Calculated properties

Formula & Space group & Method & Result \\
\hline
K2NpZr2S6 & #12 & r2SCAN+rVV10 & nearest-neighbour Zr–S distance 2.60 Å; nearest-neighbour Np–S distance 2.76 Å; nearest-neighbour K–S distance 3.10 Å \\
Fe2Ni9Sn & #123 & r2SCAN meta-GGA & absolute local spin moment on Fe including SOC 3.22 μB; net μ_spin (SOC) 11.52 μB per formula unit \\
Sr2Pd3Bi & #166 & r2SCAN meta-GGA & hyperbolic bandwidth 0.00 eV; mean ε2 over 800–2500 nm (interband only, no Drude term) 35 \\
Ta5W5Mo2 & C2/m & r2SCAN meta-GGA & plasma frequency ω_p 5.82 eV; v_F,rms 6.37 ×10⁵ m/s; ρ_0 × λ 10.0 ×10⁻¹⁶ Ω m²; minimum plasma frequency 5.45 eV; largest intraband plasma frequency 6.24 eV; resistivity scaling figure of merit ρλ for the best axis 8.79 ×10⁻¹⁶ Ω m² \\